ωB97X-D3(BJ) run on gas-phase proton-transfer reaction Al(CH3O)2(CH3) + CH3OH → Al(CH3O)3 + CH4 finished: activation entropy at 298 K and 1 bar relative to the separated reactants on the singlet surface = -158.8 J/(mol K), ZPE(TS) − ΣZPE(isolated reactants) for the singlet path = -5.1 kJ/mol
r²SCAN with half a core hole run on a-InGaO (In:Ga = 2:1), O atom (neighbours Ga at 1.91 Å (which has 4 O), In at 2.12 Å (5 O), In at 2.21 Å (5 O), In at 2.31 Å (6 O); 2.32 Å from the defect) at an O vacancy (charge 0; the missing O was bonded to 4 In; nearest metals In at 1.7 Å, In at 1.9 Å, In at 2.3 Å, In at 2.4 Å and Ga at 3.5 Å), 1 eV line broadening, absolute energy scale set by the measured peak of ZnO (remark: such values missed their lab check; a learned potential made the glass; it may ionize in a larger cell) finished: O K-edge absorption threshold (taken at a cross-section of 0.25 Mb) = 531.34 eV, center of mass of the O K-edge XAS spectrum between 528 and 548 eV = 538.76 eV, photon energy of the 1st of 3 absorption maxima at the oxygen K edge = 534.7 eV, E_peak (O K-edge XAS, 2nd of 3 peaks) = 540.2 eV, E_peak (O K-edge absorption, peak 3 of 3) = 543.9 eV
HSE06 on r²SCAN geometries run on amorphous indium gallium zinc oxide with an atomic ratio of In:Ga:Zn = 4:1:1, Ga atom (bonded to 4 O; 3.28 Å from the defect) at interstitial H (charge -1; as a hydroxyl; nearest metals In at 2.6 Å, In at 2.7 Å, In at 2.8 Å, Zn at 3.2 Å and In at 3.2 Å) (remark: such values missed their lab check; a learned potential made the glass; it may ionize in a larger cell; metals trap two of the electrons, and in HSE06 such forms are almost never as stable as charge +1) finished: ⁷¹Ga NMR quadrupolar coupling parameter C_Q = -14.9 MHz
LAK on r²SCAN geometries run on amorphous indium gallium zinc oxide with an atomic ratio of In:Ga:Zn = 1:3:6, Zn atom (bonded to 4 O; 3.18 Å from the defect) at interstitial H (charge -1; as a hydroxyl; nearest metals Zn at 2.5 Å, Ga at 2.5 Å, Zn at 2.5 Å, Ga at 2.7 Å and Zn at 3.0 Å) (remark: such values missed their lab check; a learned potential made the glass; metals trap two of the electrons, and in HSE06 such forms are almost never as stable as charge +1; includes a lasting rearrangement of the glass) finished: ⁶⁷Zn C_Q = 35.2 MHz
r²SCAN ΔSCF on r²SCAN+rVV10 geometries run on bare GaAs(110), F atom (bonded to Ga of the surface) of the adsorbed product of the step WF6 → WF5* + F*, coverage 0.74 per nm² (remark: its lab check passed, but had no case like this; the product may have lower forms; less sure, as electrons probably drifted into a level that the hole pulls down) finished: F 1s binding energy (referenced to the vacuum level of the adsorbate-free surface, calibrated to one measured line) = 688.13 eV
HSE06 ΔSCF on r²SCAN geometries run on monoclinic HfO2 (space group P21/c, No. 14), V_O–Sr_Hf center, charge -2, on the O site with 3 Hf at 2.04 to 2.14 Å, atom: O with 2 Hf at 1.95 to 2.04 Å and 1 Sr at 2.28 Å, 2.3 Å from the defect (remark: such values missed their lab check) finished: O 1s core-level shift relative to the same site in the perfect crystal = -1.12 eV, O 1s core-level binding energy shift relative to the average over O sites in the perfect crystal = -1.38 eV
rev-vdW-DF2 run on surface reaction of adsorbed H2O with adsorbed Cl, giving adsorbed HCl and OH, on the Al-terminated (110) face of D0₂₃-type ZrAl3 finished: O–H distance in the transition state, breaking bond = 1.35 angstrom, hydrogen-chlorine distance in the activated complex (bond being formed) = 1.49 angstrom, magnitude of the imaginary frequency at the transition state in the rigid-slab approximation = 378 cm^-1, net Bader charge of the adsorbate at the transition state = -0.95 e, zero-point vibrational energy correction to the forward reaction barrier = -0.13 eV
LAK on r²SCAN geometries run on amorphous In-Ga-Zn oxide (In:Ga:Zn = 3:2:1), 102 O atoms, defect-free, quenched sample 5 (remark: such values missed their lab check; a learned potential made the glass) finished: mean abs(C_Q) of O-17 over all sites = 3.38 MHz, mean absolute ¹⁷O C_Q of the 48 OM3 sites (M = metal) = 4.45 MHz, mean absolute ¹⁷O C_Q of the 51 OM4 sites (M = metal) = 2.44 MHz, mean absolute ¹⁷O C_Q of the 3 OM5 sites (M = metal) = 2.33 MHz
r²SCAN run on a-InZnO (In:Zn = 1:3), In atom (bonded to 5 O; to 6 O without the defect; 2.38 Å from the defect) at an O vacancy (charge +2; the missing O was bonded to 1 In and 4 Zn; nearest metals Zn at 2.0 Å, Zn at 2.1 Å, Zn at 2.3 Å, In at 2.4 Å and Zn at 3.0 Å) (remark: not checked against measurements; a learned potential made the glass; includes a lasting rearrangement of the glass; without the cell's charged background, about 0.2 eV higher per unit of positive charge; with the core hole its sign may differ) finished: ΔEB(In 1s, initial state) with respect to the pristine-film In average = 0.32 eV, initial-state ΔBE(In 1s) vs. the same atom without the defect = -0.02 eV
r²SCAN run on an O vacancy holding one H in amorphous In-Ga-Sn oxide (In:Ga:Sn = 4:1:1) (remark: a learned potential made the glass; not checked against measurements; leaves out levels buried in the valence band; some of its traps are shallow in r2SCAN, and may ionise in a larger cell) finished: SD over sites of the filled KS defect level, q = -1 = 0.27 eV
optB86b-vdW on r²SCAN geometries run on RuSi (space group Pm-3m, No. 221), point defect Cr_i (remark: not checked against measurements; it pushes an atom of Si off its site) finished: heat of solution of Cr from bulk chromium = 6.35 eV
HSE06 on r²SCAN geometries run on a-InZnO (In:Zn = 1:2), O atom (bonded to 2 In and 2 Zn; 3.60 Å from the defect) at interstitial H (charge +1; as a hydroxyl; nearest metals Zn at 2.3 Å, Zn at 2.4 Å, In at 2.5 Å, Zn at 2.5 Å and Zn at 2.6 Å) (remark: such values missed their lab check; a learned potential made the glass) finished: C_Q(¹⁷O) = 2.67 MHz
TASK on r²SCAN geometries run on Ge-doped GaP (F-43m, 6.25% of Ga sites substituted, 1.5×10²¹ cm⁻³), periodic charge-neutral doping, pristine r2SCAN lattice constants, SOC not included (remark: not checked against measurements; its carriers are neither clearly free nor bound) finished: shift of the valence band maximum on doping, referenced to the host atomic cores = -0.068 eV, unfolded weight at the valence band edge Ev = 99 %, atom-projected weight of Ge at the valence band edge EV = 1.0 %, minority-spin VBM minus majority-spin VBM = 0.025 eV
r²SCAN run on amorphous In-Ga-Zn oxide (In:Ga:Zn = 2:3:1), O atom (bonded to 1 Ga and 2 Zn; 2.52 Å from the defect) at interstitial H (charge -1; as a hydroxyl; nearest metals Zn at 2.3 Å, Zn at 2.4 Å, Ga at 2.5 Å, Ga at 2.6 Å and Zn at 2.7 Å) (remark: not checked against measurements; a learned potential made the glass; metals trap two of the electrons, and in HSE06 such forms are almost never as stable as charge +1; without the cell's charged background, about 0.2 eV higher per unit of positive charge; with the core hole its sign may differ) finished: ΔEB(O 1s, initial state) with respect to the pristine-film O average = -0.22 eV, initial-state ΔBE(O 1s) vs. the same atom without the defect = -0.13 eV
r²SCAN+rVV10 run on hydroxylated wurtzite ZnO(0001), with 5.6 bridging OH per nm², C atom (in C6H15InN; bonded to 3 H and N; one of 2 alike) of the adsorbed product of the step O-H* + InMe2(dmp) → O-InMe(dmp)* + CH4 (dmp = 3-dimethylaminopropyl), coverage 0.92 per nm² (remark: the slab has an unscreened polarization field; the product may have lower forms) finished: minimum C–H bond length = 1.09 angstrom, maximum bond distance r_max(C–H) = 1.10 angstrom, d_C-N = 1.46 angstrom, height above the topmost non-hydrogen atom of the adsorbate-free surface = 2.0 angstrom
r²SCAN+rVV10 on rescaled rev-vdW-DF2 geometries run on subsurface interstitial H under the Si-terminated MnP-type RhSi(011) surface, axes b < a < c, weakest-bound atom of a 10.1 H atoms/nm² adlayer (8 per cell), rest left on the surface, most stable site within 2.15 Å below the surface (remark: the same calculation in rev-vdW-DF2 missed its lab check on pure metals) finished: relative energy (on-surface hydrogen taken as zero) = 0.98 eV
HSE06 on r²SCAN geometries run on Ge:O (Fd-3m, [O] = 6.8×10²⁰ cm⁻³, 1.56% of Ge sites), periodic array of neutral dopants, at the undoped r2SCAN lattice, site symmetry mm2, no spin-orbit coupling, conduction band edge taken at L (remark: not checked against measurements; another form is close in energy, and other methods may prefer it) finished: calculated ⟨E⟩ − Ev of the impurity band in the bandgap = 0.46 eV, calculated lower edge of the in-gap impurity band relative to the VBM = 0.20 eV, calculated in-gap impurity band maximum above the valence band edge = 0.73 eV, proportion of in-gap impurity band states occupied by electrons = 0.0 %, dopant (O) contribution to the in-gap defect band = 3 %, weight of the in-gap impurity band on the neighbors of O = 38 %
r²SCAN+rVV10 on rev-vdW-DF2 geometries run on bare W(110) substrate, ordered monolayer of the phosphonic acid C11H26NO3P (R-PO(OH)2 → RPO3H* + ½ H2, R = 11-aminoundecyl), 3.54 molecules/nm², 1 per cell (remark: this kind of calculation missed its lab check; such changes were mostly too negative) finished: work function shift relative to the uncoated surface = -2.80 eV
PBEsol ΔSCF on r²SCAN+rVV10 geometries run on β-Si3N4(0001) (6.0 NH2/nm², 6.0 NH/nm²), Co atom (in a molecule with no bond to the surface; bonded to 5 C and Co; one of 2 alike) of intact adsorbed dicobalt hexacarbonyl tert-butylacetylene, adsorbed at a surface density of 0.67 × 10¹⁴ per cm² (remark: its lab check passed, but had no case like this; its calibration, in a metal, may not carry over; less sure, as electrons probably drifted into a level that the hole pulls down; less sure for a transition metal in a compound) finished: Co 2p3/2 binding energy (referenced to the vacuum level of the adsorbate-free surface, calibrated to one measured line) = 785.79 eV
r²SCAN run on MgO (space group Fm-3m), Al on Mg's site next to a vacancy of Mg, charge -1, atom: Al with 6 O at 1.90 to 2.07 Å, part of the defect finished: ground-state Bader charge of Al = 2.50 e
LAK ΔSCF on r²SCAN geometries run on orthorhombic Hf0.5Zr0.5O2 between TiN(111) electrodes with 5.6 more O per nm², Hf atom (bonded to 1 H at 1.99 Å and 6 O at 2.04 to 2.39 Å; bonded to the added H; 2.7 Å into the orthorhombic Hf0.5Zr0.5O2 from the electrode's outer plane that the polarization points towards) at H on O's site (1.9 Å into the orthorhombic Hf0.5Zr0.5O2 from the electrode's outer plane that the polarization points towards) in a stack (remark: atoms' shifts narrowly missed their lab check; one small model of the interface; the oxide has a head-to-head domain wall; without the defect, a final state screened by an electron from the metal, up to 1 eV under the poorly screened one; a final state screened by an electron from the metal, up to 1 eV under the poorly screened one; the frozen core made Hf's shifts 21% too large in test molecules) finished: Hf 4f binding energy shift with respect to the same atom without the defect = -1.17 eV
r²SCAN+rVV10 run on β-ZrF4(100) + 1 ZrF4 unit, reaction Zr(HCOO)* + F* + HCOOH(g) → Zr(HCOO)2* + HF(g) at the added Zr atom (originally bonded to 6 F), surface unit cell of 1.54 nm² (remark: not checked against measurements) finished: energy of reaction for ligand uptake = -0.52 eV
r²SCAN with half a core hole run on a-InGaO (In:Ga = 1:1), O atom (neighbours Ga at 1.90 Å (which has 5 O), In at 2.13 Å (5 O), In at 2.14 Å (6 O), In at 2.38 Å (7 O)), pristine, quenched model 8, 1 eV broadening, energies calibrated against the measured ZnO peak (remark: not checked against measurements; a learned potential made the glass) finished: peak absorption cross section at the oxygen K edge (1st peak out of 2) = 1.15 Mb, O K-edge XAS peak cross-section (peak 2 of 2) = 1.03 Mb
r²SCAN with a full core hole run on a-InGaZnO4, O atom (of a hydroxyl; neighbours In at 2.21 Å (which has 6 O), In at 2.22 Å (6 O), Ga at 2.23 Å (5 O); H at 0.965 Å; 0.96 Å from the defect) at interstitial H (charge +1; as a hydroxyl; nearest metals Ga at 2.6 Å, In at 2.7 Å, In at 2.7 Å, Ga at 3.0 Å and Zn at 3.4 Å), 1 eV line broadening, absolute energy scale set by the measured peak of ZnO (remark: not checked against measurements; a learned potential made the glass; includes a lasting rearrangement of the glass) finished: peak absorption cross section at the oxygen K edge (1st peak out of 3) = 1.41 Mb, O K-edge XAS peak cross-section (peak 2 of 3) = 1.11 Mb, σ_abs at the 3rd of 3 O K-edge peaks = 0.55 Mb
r²SCAN with semicore states run on a-GaZnO (Ga:Zn = 5:1), O atom (bonded to 3 Ga at 1.80 to 2.01 Å) (the higher in coupling of 2 such), pristine structure from quench run 6 (remark: such values missed their lab check; a learned potential made the glass) finished: C_Q(¹⁷O) = 5.78 MHz
G0W0@ωB97X-D3(BJ)//ωB97X-D3(BJ) run on gaseous GaHEt, name: ethylhydridogallium (remark: not checked against measurements) finished: negative of the energy of occupied level 7 relative to vacuum, counted from the highest, degenerate levels grouped = 14.0 eV, negative of the energy of occupied level 8 relative to vacuum, counted from the highest, degenerate levels grouped = 14.9 eV, negative of the energy of occupied level 9 relative to vacuum, counted from the highest, degenerate levels grouped = 15.3 eV, negative of the energy of occupied level 10 relative to vacuum, counted from the highest, degenerate levels grouped = 20.2 eV, negative of the energy of occupied level 11 relative to vacuum, counted from the highest, degenerate levels grouped = 24.0 eV, negative of the energy of occupied level 12 relative to vacuum, counted from the highest, degenerate levels grouped = 26.0 eV
GGA-PBEsol run on Co (space group P63/mmc), under a constant hydrostatic pressure of 4 GPa, in shear on (0001) along [1-100], other stresses relaxed, stress and strain counted from the hydrostatic state finished: volumetric strain at a shear strain of 1.4% = 0.0 %, volumetric strain at a shear strain of 3.5% = 0.1 %, volumetric strain at a shear strain of 7% = 0.2 %, volumetric strain at a shear strain of 8.8% = 0.4 %, volumetric strain at a shear strain of 9.5% = 0.4 %, volumetric strain at a shear strain of 10.5% = 0.5 %
r²SCAN run on amorphous In-Ga-Zn oxide (In:Ga:Zn = 5:1:6), O atom (bonded to 4 Zn; 3.94 Å from the defect) at interstitial H (charge -1; as a hydroxyl; nearest metals Zn at 2.5 Å, Zn at 2.6 Å, Ga at 2.6 Å, Zn at 2.7 Å and Zn at 3.0 Å) (remark: not checked against measurements; a learned potential made the glass; it may ionize in a larger cell; metals trap two of the electrons, and in HSE06 such forms are almost never as stable as charge +1; includes a lasting rearrangement of the glass; without the cell's charged background, about 0.2 eV higher per unit of positive charge; with the core hole its sign may differ) finished: ΔEB(O 1s, initial state) with respect to the pristine-film O average = 0.03 eV, initial-state ΔBE(O 1s) vs. the same atom without the defect = -0.62 eV
r²SCAN-D4//PBE0-D3(BJ) run on gas-phase reaction [RhCl(CO)2]2 → 2 RhCl(CO)2 (remark: not checked against measurements) finished: enthalpy of dissociation at 298 K = 242.0 kJ/mol
rev-vdW-DF2 run on WS2, 5 layers, AbA CaC AbA BcB CbC stacking, stacking written from the bottom layer up, anion sites capitalized (remark: not checked against measurements; this method probably binds layers somewhat too strongly) finished: interlayer E_bind (per interface) = 22.63 meV Å⁻²
r²SCAN-D4/SMD//B3LYP-D4 run on Si–O bond cleavage in the silicon oxynitride cluster model Si(NH2)3-OSiH3 by H3PO4 together with H3O⁺ in aqueous solution, 1 M pre-complexed etchant, +3 explicit H2O, associative route (remark: this method missed its lab check; probably overstates the barrier, as another protonated group would leave first) finished: Gibbs free energy barrier at 25 °C (largest rise from the reactants or any preceding minimum) = 71.6 kJ/mol, log₁₀(k_TST/s⁻¹) per bond (25 °C, [preassociated etchant] = 1 M) = 0.2
r²SCAN run on interfacial Ge in the Cu(111)/N-TaN(0001) coincidence interface (N-terminated TaN, WC structure type), Cu-site substitutional solute 2.9 Å off the interface plane, 1 solute per 0.66 nm², 4:3 surface-cell ratio, 30° in-plane rotation, TaN under -0.6% and -0.6% strain (remark: not checked against measurements; an idealized interface, with no sites tried inside the TaN) finished: dopant or impurity segregation energy, bulk Cu substitutional site as zero (negative if trapped) = 0.04 eV